Calculated properties

compound	space group	system	theory	remark	result
Li$_{2}$InAlSeS$_{3}$	P1, no. 1	-	HSE06	-	atomic volume 22.1 Å^3/atom
SrCaZnBiAs	Cmc2$_{1}$, no. 36	-	HISS	-	theoretical band gap E$_{g}$ 1.07 eV
CsTlGeCl$_{5}$Br	Imm2, no. 44	-	r2SCANh	-	theoretical band gap E$_{g}$ 2.85 eV
ordered Hf$_{0.75}$Zr$_{0.25}$C	Pm$\bar{3}$m, no. 221	-	PET-OMAD-S (machine-learned potential)	-	transverse sound velocity v$_{t}$ of the polycrystalline aggregate 3.674 km s⁻¹; elastic-constant Debye temperature T$_{D}$ 523.4 K
Cu$_{2}$CdGeTe$_{4}$	I$\bar{4}$2m, no. 121	-	r2SCAN	-	atomic volume 28.7 Å^3/atom
Zn5S4Te	P3m1	-	PBEsol	doubtful: the gap is so narrow that the bands may be crossed or inverted	theoretical E$_{g}$^dir 0.140 eV
Ti$_{3}$Te$_{2}$	I4/mmm, no. 139	-	PBEsol+DMFT	-	largest persistent d-electron local moment in the paramagnet 0.242 Bohr magnetons; max. d-shell μ$_{inst}$ 1.676 Bohr magnetons; quasiparticle mass enhancement 1.245
Sc2MnAuC	P4/mmm	at 6 GPa	HSE06	not the ground state; without LO-TO splitting	ω$_{max}$(Γ) 687 cm⁻¹
Ti3Mo3Au2	R32	-	rev-vdW-DF2	doubtful: it includes the strain energy of another functional's geometry	E$_{form}$ -0.23 eV per atom
CaIrCoSi$_{2}$	I$\bar{4}$m2, no. 119	-	PET-OMat-S (machine-learned potential)	-	bulk modulus B 126 GPa
Ba2Mg2O2SeTe	P3m1	-	r2SCAN+D3(BJ)	-	atomic volume 25.3 Å^3/atom
Hf$_{2}$PtNiGe$_{2}$	R3m, no. 160	-	MACE-MPA-0 (machine-learned potential)	-	atomic volume 18.2 Å^3/atom
Ti$_{2}$CSi MAX phase	-	+1.5% isotropic strain within the (0001) plane	HISS	doubtful	density of electronic states g(E) within roughly 0.2 eV on either side of the Fermi level 0.275 states/eV per atom
Rb$_{3}$TlCl$_{4}$	I4/mmm, no. 139	-	PET-OMat-S (machine-learned potential)	-	elastic stiffness c44 5.18 GPa; Poisson's ratio (Voigt–Reuss–Hill average) 0.283; polycrystalline longitudinal elastic wave velocity v$_{l}$ 2.734 km s⁻¹; transverse sound velocity v$_{t}$ of the polycrystalline aggregate 1.504 km s⁻¹; elastic-constant Debye temperature T$_{D}$ 150.1 K
Tl$_{2}$SCl$_{4}$IBr	I4mm, no. 107	in the Cs$_{2}$SCl$_{4}$IBr lattice	HSE06	-	mean nearest-neighbour distance 2.619 angstrom; average of the 12 shortest interatomic distances from the Tl site 3.859 angstrom
Ba2Sn3O8	C2/m	+1.5% biaxial strain in the (001) plane, other dimensions held	HISS	without LO-TO splitting	ω$_{max}$(Γ) 646 cm⁻¹
Ti$_{6}$Ga$_{2}$O	P$\bar{3}$m1, no. 164	-	PBEsol	doubtful: the cell is unstable against strain in DFT	elastic stiffness c11 91.74 GPa; elastic stiffness c12 256.2 GPa; elastic stiffness c13 80.42 GPa; elastic stiffness c33 277.7 GPa; elastic stiffness c44 42.14 GPa
GaAl$_{3}$As$_{2}$PSb	Cm, no. 8	-	GFN1-xTB (tight binding)	-	bulk modulus B 60 GPa
K2H6GeO6	R-3	-	PBEsol	-	cell length a 6.491 angstrom; calculated density 2.961 g/cm³; mean nearest-neighbour distance 1.271 angstrom
NaLiBeS$_{2}$	Ima2, no. 46	-	optB88-vdW	-	theoretical band gap E$_{g}$ 4.13 eV
Mg$_{2}$Zn$_{2}$HfSnO$_{8}$	C2/m, no. 12	-	SevenNet-l3i5 (machine-learned potential)	-	bulk modulus B 136 GPa
Hg5S3SeTe	Imm2	-	PET-OMAD-S (machine-learned potential)	-	E$_{form}$ -0.16 eV per atom
Cd$_{6}$Zn$_{2}$SSe$_{7}$	P3m1, no. 156	+1.5% isotropic strain within the (0001) plane	r2SCAN	-	atomic volume 27.3 Å^3/atom
LiIrO$_{2}$	R$\bar{3}$m, no. 166	-	HSE06	-	atomic volume 9.7 Å^3/atom
In$_{2}$Al$_{3}$AsBi$_{4}$	R3m, no. 160	-	HISS	-	density of electronic states g(E) within roughly 0.2 eV on either side of the Fermi level 0.029 states/eV per atom
CaSr3S4	P4/mmm	+3% biaxial strain in the (100) plane	LDA	-	strain energy 16.05 meV per atom; direction-averaged in-plane stress σ$_{ip}$ (positive for tension) 3.282 GPa
lithium zinc bromide	P$\bar{4}$2m, no. 111	-	PBEsol	-	E$_{form}$ -1.37 eV per atom
Cd$_{2}$Mg$_{5}$Se$_{7}$	R3m, no. 160	-	AM05	-	electron band mass 0.16 mₑ
BaSr$_{3}$Pt$_{4}$Ni$_{4}$	Pmm2, no. 25	-	PBEsol	-	atomic volume 18.0 Å^3/atom
Na2LiTaS4	P-42m	-2% uniaxial strain along [100]	PET-OMat-S+D3(BJ) (machine-learned potential)	-	minimum optical phonon frequency ω$_{min}$ at the Γ point (imaginary modes negative) 12.12 cm⁻¹
Pd$_{2}$In$_{2}$Sn	P$\bar{3}$m1, no. 164	-	r2SCAN	-	calculated density 9.191 g/cm³; mean nearest-neighbour distance 2.743 angstrom; cell length a 4.580 angstrom; c 5.582 angstrom; average of the 11 shortest interatomic distances from the Pd site 2.910 angstrom
AgRhS$_{2}$	P3m1, no. 156	-	SOGGA	-	atomic volume 17.2 Å^3/atom